First-principles data

When a single Ru adatom on W(110) with Zr in a quarter of its top layer is calculated with r2SCAN+rVV10 (remark: the added element's arrangement is assumed), the distance to the nearest W atom (at the easiest hop's saddle) is 2.25 Å, the height above the clean surface's outermost atom (at the easiest hop's saddle) is 1.62 Å, the Bader charge (at the easiest hop's saddle) is -0.65 e and the magnitude of its Hirshfeld spin moment (at the easiest hop's saddle) is 0.00 μB.